## Ni2GaSn in Pmn21
r2SCAN+rVV10 results
V/N: 14.1 Å³/atom

## Ti4TaTe4 in I4/m
DFT-r2SCAN results
V/N: 23.4 Å³/atom